Calculated properties

bare NiAl (110) substrate, Cl atom (bonded to Al and Ni of the surface) of reacted WCl6 (split into Cl4W (on Al and Ni) and 2 × Cl (on Al and Ni)), surface concentration Γ = 1.08 nm⁻² by RPBE ΔSCF on r2SCAN+rVV10 geometries (remark: its lab check passed, but had no case like this; other products may be lower) → binding energy Eb of the chlorine 2p3/2 level with respect to the Fermi energy after calibration to one experimental line 198.64 eV
amorphous InGaZnO4 quenched at 270 K/ps, O atom (bonded to 3 In and 1 Ga; 2.95 Å from the defect) at an O vacancy (charge 0; the missing O was bonded to 1 In, 1 Ga and 1 Zn; nearest metals Zn at 1.3 Å, Ga at 2.0 Å, In at 2.4 Å, Ga at 3.2 Å and Ga at 3.5 Å) by LAK on r2SCAN geometries (remark: such values missed their lab check; a learned potential made the glass) → ¹⁷O quadrupolar coupling constant C_Q -2.03 MHz
polar orthorhombic (Pca21) Hf0.5Zr0.5O2 with Ti on 6.25% of the cation sites, (001)-oriented film at -3% biaxial strain, single Hf15Zr15Ti2O64 special quasirandom structure, lowest unconstrained polarization-switching path found for 32 formula units by r2SCAN (remark: not checked against measurements; the path passes a structure below both polar states) → activation barrier for ferroelectric switching 27.3 meV per formula unit
asymmetric 43.2° grain boundary (5 -8 4)/(-10 -2 1) (Σ35) in L12 Al3Li by PBEsol (remark: not checked against measurements) → GBE 0.63 J/m^2
Sn at the Σ9 (221)[1-10] symmetric tilt grain boundary in fcc Au, one solute atom per 0.77 nm² by PBEsol (remark: only its sign in r2SCAN was checked against measurements) → Rice-Wang change in work of separation per solute atom, solute at its most stable site on either fracture surface (negative if embrittling) -0.64 eV
1,2,4-triazole adsorbed on hydroxylated monoclinic ZrO2(-111), with 4.5 bridging OH per nm², coverage 0.75 per nm², intact by RPBE-D3//r2SCAN+rVV10 (remark: not checked against measurements) → Ead (negative values indicate attraction to the surface) -1.23 eV
vitreous Al2O3, reaction Al-O + CH3OH → Al-OCH3 + H-O of one molecule with one Al-O bond, one typical reaction site, bond length 1.91 Å, first shell of the attacked Al: 5 O, of the leaving O: 4 Al at 91°, 92° and 156° to the bond by r2SCAN+rVV10 (remark: not checked against measurements; a learned potential made the glass; other bonds change too; the search is unsure in glasses with a metal; includes a lasting rearrangement of the glass) → insertion energy of the intact molecule from the gas phase to a site beside the bond in the empty glass 2.68 eV
ZrO2 (polar orthorhombic Pca2₁) doped with Bi on 12.5% of the cation sublattice and charge-balanced by vacancies on 3.12% of O sites, fully relaxed, one Zr28Bi4O62 special quasirandom structure (SQS), single-domain, x_1 along the long axis and x_3 along P, with P referenced to fluorite by LDA (remark: not checked against measurements) → stiffness matrix element C44 74 GPa, stiffness matrix element C55 61 GPa, stiffness matrix element C66 98 GPa
surface reaction SiF* + H* → HF* + Si* on the Ir(111) surface by RPBE//rev-vdW-DF2 → transition-state energy relative to the separately adsorbed reactants 2.31 eV
amorphous form of AlOF, ligand transfer F* + SiHCl(CH3)2 → Cl* + SiHF(CH3)2, which hands Cl to a top Al atom (originally bonded to 4 F and 2 O), A = 1.39 nm² per surface cell by ωB97M-V//r2SCAN+rVV10 (remark: r2SCAN+rVV10 missed its lab check on barriers; one site of one small amorphous model; the starting site has a lower form) → activation energy from the adsorbed state 1.09 eV, ETS relative to the separated reactants 0.30 eV, reverse reaction barrier with the products still adsorbed 1.55 eV, effective barrier including desorption, defined as the largest rise from any state to a later state 1.15 eV
Rh [Fm-3m], Br trapped at a vacancy, Br next to 12 Rh by r2SCAN (remark: not checked against measurements; the small cell strains the interstitial, raising its energy) → binding energy of interstitial bromine to the vacancy excluding ZPE (positive for attraction) 5.97 eV, interstitial Br–vacancy binding energy including zero-point energy (positive = attractive) 6.01 eV
gaseous Rh(allyl)2, name: bis(allyl)rhodium by binary-encounter-Bethe (BEB) theory on Hartree-Fock orbitals with an ωB97M-V threshold (remark: not checked against measurements; its ionization threshold is unsure; Hartree-Fock's electronic state may differ from DFT's) → total electron ionization cross section at 50 eV 19.0 Å², total electron ionization cross section at 70 eV 20.1 Å², total electron ionization cross section at 100 eV 19.7 Å², total electron ionization cross section at 200 eV 15.8 Å², total electron ionization cross section at 500 eV 9.35 Å², total electron ionization cross section at 1000 eV 5.69 Å²
β-Si3N4(0001) with NH2 and NH coverages of 6.0 and 6.0 nm⁻², band of the Si-N stretch of NH bonded to Hf and Si (mixed with the motion of the slab's own bonds; one mode per cell) at the reacting site after the step N-H* + Hf(MeCp)2Me(OMe) → N-Hf(MeCp)2(OMe)* + CH4, A_cell = 1.5 nm² by r2SCAN+rVV10 (remark: the product may have lower forms) → mean bond distance of the stretching bonds 1.722 Å, Cartesian interatomic force constant along the bond 17.7 eV/Å², fraction of the band's vibrational character from the assigned motion 39 %
w-AlN(0001) capacitor (Cu(110) electrodes, shorted, V = 0), 8 cation planes in the film, lattice mismatch taken up by straining the fcc copper, sharp-interface monodomain model by r2SCAN+rVV10 (remark: not checked against measurements) → normal component of the electric field within the film (negative if directed against the polarisation) -6.9 MV/cm
amorphous HfO2 with 6.7 OH per nm², reaction O-H* + Ru(EtCp)2 → O-Ru(EtCp)* + EtCpH (Ru(EtCp)2 = bis(ethylcyclopentadienyl)ruthenium), 1.19 nm² cell by HSE06-D3(BJ)//r2SCAN+rVV10 (remark: r2SCAN+rVV10 missed its lab check on barriers; crowded by its periodic images; one patch of a glass that a learned potential made) → activation barrier from the adsorbed state 2.37 eV
Nb [Im-3m] by PBEsol → cell parameter a 3.272 Å; vs observed: a = 3.3 Å (293 K, X-ray diffraction)
Cu(111) (clean surface), inhibitor layer of methanethiol (bound by MeSH → CH3S* + ½ H2), 1.48 nm² surface unit cell, packing density 0.7 molecules/nm² by r2SCAN+rVV10 → A_vdW/A_surface, with A_vdW the area covered by the molecules' van der Waals spheres 0.12, diameter of the largest pinhole in the layer 10.4 Å, average adsorbate height above the surface (to the top atom of each molecule) 3.9 Å
dissociative attachment process e + ZnCl(NH2) → Cl + Zn(NH2)⁻ in the gas phase by r2SCAN-D4//ωB97X-D3(BJ) (remark: not checked against measurements) → thermodynamic energy threshold E_thr at 0 K 3.43 eV
methylated amorphous SiO2 (a model of SiOCH), with 2.8 Si-CH3 and 1.4 OH per nm², reaction O-H* + SiMe3Cl → O-SiMe3* + HCl (SiMe3Cl = chlorotrimethylsilane), 1.45 nm² cell by HSE06-D3(BJ)//r2SCAN+rVV10 (remark: r2SCAN+rVV10 missed its lab check on barriers; one patch of a glass that a learned potential made; the slab may have a lower form) → activation barrier from the adsorbed state 1.43 eV, apparent activation energy relative to the separated reactants 0.70 eV
gaseous BEtCl2, name: dichloro(ethyl)borane by ωB97M-V//ωB97X-D3(BJ) (remark: not checked against measurements; the ion is at best metastable) → electron affinity (adiabatic) -0.04 eV, VDE of the anion 1.06 eV
reaction TiBr4(g) + 10/3 SiH3CH3(g) → TiSi2(s) + 4/3 SiBr3CH3(g) + 4 H2(g) + 2 CH4(g) by ωB97M-V with measured sublimation enthalpies and rev-vdW-DF2's formation energy of the solid (remark: this method missed its lab check) → 298 K reaction enthalpy -2.05 eV
non-crystalline In–Ga–Zn oxide with [In]:[Ga]:[Zn] = 1:3:2, In atom (bonded to 5 O at 2.09 to 2.18 Å), pristine, quenched model 4 by r2SCAN with semicore states (remark: such values missed their lab check, which had only other elements; a learned potential made the glass) → C_Q(¹¹⁵In) -248 MHz
an isolated pair of neutral Al and Y atoms, lowest electronic state found, classical scattering by the repulsive part of the potential, by centre-of-mass energy by scalar-relativistic LDA (remark: not checked against measurements) → σm at 100 eV 3.85 Å², σm at 300 eV 2.15 Å², σm at 1000 eV 1.03 Å², σm at 3000 eV 0.479 Å²
hcp Ru (10-19)[1-210] symmetric tilt boundary by LAK + Landauer transport (remark: the same calculation in r2SCAN missed its lab check) → area-normalized resistance 0.718 fΩ m², average reflection probability R 55.3 %, Landauer–Büttiker conductance per unit area 0.7699 ×10¹⁵ S/m²
cuprite Cu2O, point defect H_{i}, charge +1, atom: Cu with 2 O at 1.88 to 1.93 Å and 5 Cu at 2.40 to 2.50 Å, part of the defect by r2SCAN ΔSCF (remark: such values missed their lab check, which had only other elements) → EB(Cu 2p) − EB(Cu 2p, perfect crystal) 0.96 eV, Cu 2p initial-state CLS vs. defect-free bulk 0.87 eV, ΔEB(Cu 2p) due to final-state effects (vs. the pristine host) 0.09 eV
tetragonal BaTiO3 [P4mm], Ni on Ba's site by DD-RSH-CAM (remark: the perfect host is probably unstable at 0 K; less sure for a partly filled d or f shell; this method missed its lab check) → ε(0/+1) − Ev 0.92 eV, Ec − ε(0/+1) 3.43 eV, ε(-2/0) − Ev 3.59 eV, Ec − ε(-2/0) 0.75 eV
ring opening of adsorbed cyclo[CCHCHCHCH] to adsorbed CHCHCHCCH on the mixed Hf/N-terminated HfN(100) surface by optB88-vdW//rev-vdW-DF2 (remark: the same calculation in rev-vdW-DF2 missed its lab check; the program warned about an electronic state) → energy barrier for the surface reaction from the adsorbed initial state 1.87 eV
polar orthorhombic (Pca21) HfO2 with Si on 6.25% of the cation sites, (111) film at +1% biaxial strain, one quasi-random Hf30Si2O64 cell, single domain, axis 1 the long one and 3 along the polarization as counted from fluorite by r2SCAN+rVV10 (remark: not checked against measurements) → e33 -2.23 C/m2, e31 -3.06 C/m2, e32 -1.73 C/m2, e15 -0.75 C/m2, e24 0.73 C/m2
dissociation of C2H5NO2 into H⁺ and C2H4NO2⁻ in aqueous solution, ligand, in any protonation state: glycinate by ωB97M-V/C-PCM//B3LYP-D4 with no outer waters and a literature proton hydration energy (remark: the same calculation in ωB97M-V/SMD missed its lab check) → pK_a at 25 °C 9.6
bond scission in adsorbed NHNH to give 2 NH* on Ni(111) by harmonic transition-state theory on rev-vdW-DF2 (remark: this method missed its lab check on barriers) → log10 of the forward rate constant in s⁻¹ at 200 °C 8.8, log10 of the forward rate constant in s⁻¹ at 300 °C 9.6, log10 of the forward rate constant in s⁻¹ at 400 °C 10.1, lg(k_rev/s⁻¹) at 300 °C, site-normalised, unit coverages -6.4, log10 of the reaction probability per gas-surface collision at 300 °C 0.0
hexagonal BN, point defect B_{N}, at the experimental lattice parameters, charge state -2 by r2SCAN (remark: such values missed their lab check, which had only other elements) → initial-state ΔBE(B 1s) vs. defect-free crystal (single atom at r = 0.0 Å from defect center) -7.93 eV, initial-state B 1s core-level shift (CLS) in binding energy vs. pristine bulk, mean over 3 atoms 1.6 Å from the defect centre -3.52 eV, initial-state ΔBE(B 1s) vs. defect-free crystal (single atom at r = 1.9 Å from defect center) -2.50 eV, initial-state B 1s core-level shift (CLS) in binding energy vs. pristine bulk, mean over 2 atoms 3.0 Å from the defect centre -1.66 eV
gas-phase negative ion formation via e⁻ + ScOCl → ScCl + O⁻ by B2GP-PLYP-D3(BJ)//ωB97X-D3(BJ) (remark: not checked against measurements; a ground state's spin is unsure) → thermodynamic energy threshold E_thr at 0 K 5.79 eV